{"formula": "Q³ α-cristobalite SiO2(101) surface (4.9 SiOH nm⁻²)", "case": "band of the torsion of NH2 bonded to Mo (mixed with the skeletal bend at Mo bonded to two Cl, N and two O; wag of NH2 bonded to Mo; one mode per cell) at the reacting site after the step O-MoOCl3* + NH3 → O-MoOCl2(NH2)* + HCl (earlier: MoOCl4 binds at O-H and loses Cl as HCl), A_cell = 1.6 nm²", "xc": "PBEsol", "remark": "not checked against measurements; the product may have lower forms; less sure, as it couples to atoms that were held; rough, from few k-points", "infrared intensity (per cell, summed over both in-plane directions) [km/mol]": 71}
{"formula": "m-HfO2", "case": "interstitial Cu neighboring La on the Hf site, spin-polarized, total moment 1 μB at charge state -1 and 0 μB at charge state -2", "xc": "r²SCAN", "remark": "one charge is never the lowest (negative U); such values missed their lab check", "relaxation energy (charge -1, from the geometry of charge -2) [eV]": 0.96, "Huang Rhys factor (charge -1, from the geometry of charge -2)": 29, "effective phonon energy (charge -1, along the -1/-2 configuration coordinate) [meV]": 27, "relaxation energy (charge -2, from the geometry of charge -1) [eV]": 0.88, "Huang Rhys factor (charge -2, from the geometry of charge -1)": 24, "effective phonon energy (charge -2, along the -1/-2 configuration coordinate) [meV]": 29}
{"formula": "monolayer TaOFCl (NbOI2 type, ordered Cl/F bridges, metals paired across the chlorine bridges)", "case": "after relaxation of an initially polar structure", "xc": "PBEsol", "remark": "the same calculation in r2SCAN+rVV10 missed its lab check; it has no polar well", "polar displacement of the metals along the metal-oxygen chain axis [Å]": 0.000}
{"formula": "non-crystalline In–Ga–Zn oxide with [In]:[Ga]:[Zn] = 3:2:1", "case": "O atom (bonded to 1 In and 2 Ga; 2.50 Å from the defect) at an O vacancy (charge +2; the missing O was bonded to 1 In and 2 Ga; nearest metals In at 1.9 Å, Ga at 2.2 Å, Ga at 2.7 Å, Ga at 3.4 Å and Ga at 3.5 Å)", "xc": "r²SCAN", "remark": "not checked against measurements; a learned potential made the glass; includes a lasting rearrangement of the glass; without the cell's charged background, about 0.2 eV higher per unit of positive charge; with the core hole its sign may differ", "initial-state O 1s binding-energy shift (relative to its element's mean in the defect-free film) [eV]": -0.04, "initial-state O 1s binding-energy shift (relative to the same atom without the defect) [eV]": -0.03}
{"formula": "the reaction (Cp)* → cyclo[CCHCHCHCH]* + H* on Al/Ru-terminated RuAl(110)", "xc": "rev-vdW-DF2", "remark": "this method missed its lab check", "activation barrier from the adsorbed reactant [eV]": 0.57}
{"formula": "non-crystalline In–Ga–Zn oxide with [In]:[Ga]:[Zn] = 3:1:1", "case": "O atom (bonded to 2 In and 2 Ga; 3.23 Å from the defect) at an O vacancy (charge +2; the missing O was bonded to 2 In and 1 Ga; nearest metals Ga at 1.8 Å, In at 2.0 Å, In at 2.5 Å, In at 3.4 Å and Zn at 3.5 Å)", "xc": "r²SCAN", "remark": "such values missed their lab check; a learned potential made the glass; includes a lasting rearrangement of the glass", "quadrupole coupling C_Q of ¹⁷O [MHz]": 3.98, "field-gradient asymmetry η": 0.43}
{"formula": "shorted FeCAP made of (001)-oriented Pca21 Hf0.5Zr0.5O2 and W(110) electrodes", "case": "8 cation planes thick, ordered alloy, bcc W strained to fit the film, abrupt single-domain model, polarization counted from cubic fluorite, with Sr in place of all the outermost cations and 1 O removed for each outermost cation at its top interface, at the top electrode", "xc": "LDA on r²SCAN+rVV10 geometries", "remark": "the same calculation in r2SCAN+rVV10 missed its lab check; includes any change in the interface's bonding", "change in the electron barrier on polarization switching (pointing away from the electrode minus toward it) [eV]": -1.41}
{"formula": "wet-chemical Si-H bond oxidation by aqueous H2SO5 in a SiH2(SiH3)-H cluster representing silicon", "case": "3 more explicit waters, c(etchant) = 1 mol/L, etchant preassembled, oxidation in one step", "xc": "ωB97M-V/C-PCM//B3LYP-D4", "remark": "this method missed its lab check; probably too high, as this functional overestimates saddles with a long O-O bond", "Gibbs energy of the transition state relative to the separated reactants (Si-O forms, H-O forms, Si-H breaks, O-O breaks and H transfer, 25 °C) [kJ/mol]": 144.7}
{"formula": "HfZrO4", "sg": "Pc", "case": "N on the O site neighboring C on the O site, polar orthorhombic structure, Hf and Zr on alternating (001) atomic planes, +3 charge state, on 4-fold and 3-fold coordinated O, C1 local symmetry", "xc": "HSE06 at r²SCAN's lattice", "remark": "the structure may be metastable in r2SCAN", "bond length C-N (at the defect) [Å]": 1.300}
{"formula": "oxygen vacancy in amorphous In–Nb–O (In:Nb = 5:1)", "case": "site mean", "xc": "HSE06 (relaxed in HSE06)", "remark": "a learned potential made the glass; not checked against measurements; the RPA puts such levels lower in energy; single trapped electrons weren't searched, and may be lower in hybrids; at some sites another trap is over 1 eV lower", "transition level below conduction band (+2/0, with both charges kept at one site) [eV]": -0.11}
{"formula": "MoP", "sg": "P-6m2", "case": "vacancy-mediated migration of Sn, on the P sublattice, in a pair with one P vacancy", "xc": "PBEsol on r²SCAN geometries", "remark": "not checked against measurements; activation energies built on it missed their lab check", "migration barrier (within the (001) plane) [eV]": 2.17, "upper bound on the migration barrier (in all three dimensions) [eV]": 4.21, "top of the highest hop in which the guest moves (above the lowest guest-vacancy pair) [eV]": 2.17}
{"formula": "hexagonal GaN", "case": "Li on the Ga site neighboring Fe on the Ga site, charge -1, spin 3, about Cs symmetry, nucleus: Ga with 4 N at 1.94 to 1.95 Å, 3.21 Å from the atom with the most spin, mean of 2 alike", "xc": "HSE06", "remark": "a state with opposed spins is lower; not HSE06's ground state; the isotropic part lacks core polarization", "principal ⁶⁹Ga hyperfine value (smallest in size) [MHz]": 4.44, "principal ⁶⁹Ga hyperfine value (middle in size) [MHz]": 5.08, "principal ⁶⁹Ga hyperfine value (largest in size) [MHz]": 6.82}
{"formula": "bare β-Si3N4(10-10)", "case": "C atom (bonded to H and 2 C; one of 5 alike) of intact adsorbed aniline, coverage 0.76 per nm²", "xc": "r²SCAN on r²SCAN+rVV10 geometries", "remark": "at best metastable, as a reacted form is lower; a bond of the surface opens; less sure, as electrons probably drifted into a level that the hole pulls down", "Bader charge of C (with the core hole, counting its charge) [e]": -1.24, "adsorbate's gain of Bader electrons with the core hole (which overstates the charge transfer)": 0.24}
{"formula": "unsupported 6-cation-layer slab model of the rutile (P42/mnm) SnO2 (110) surface", "case": "unpassivated slab, 2×1 in-plane supercell, 2 Al in place of Sn and 1 missing O per 43 Å², dopants in the second cation plane", "xc": "r²SCAN+rVV10", "remark": "this method missed its lab check", "segregation energy from the film's middle (negative if favorable) [eV per Al]": 0.101}
{"formula": "zinc-blende GeSi", "case": "Co on the Ge site, ordered structure, neutral charge state with 1 unpaired electron", "xc": "PBEsol (partly with r²SCAN force constants) + T-matrix and Boltzmann transport", "remark": "the same calculation in r2SCAN missed its lab check; leaves out scattering by the defect's spin or reorientation; rough, as its electronic state depends on the k-points; the real, disordered material conducts heat much less well", "threshold defect concentration (lowering the lattice thermal conductivity at 300 K by 10%) [cm⁻³]": 7.9e+17, "threshold defect concentration (lowering the lattice thermal conductivity at 300 K by 50%) [cm⁻³]": 2.4e+19}
{"formula": "H-terminated Si(100)-(2×1), one H per dimer atom", "case": "etch step I(g) → I (on its neighbour Si), with the surface's Si-Si (the named bond) parted, and Si-H formed (the first reaction of I• near the Si-Si dimer bond of (*Si)2(*SiH)SiI), A = 1.18 nm² per surface cell", "xc": "r²SCAN+rVV10", "remark": "the etchant has already bound at the start; the saddle may be that of another motion", "Si-I distance at the transition state (a bond that the reaction forms) [Å]": 2.89, "lower bound on the transition state's imaginary frequency [cm-1]": 31}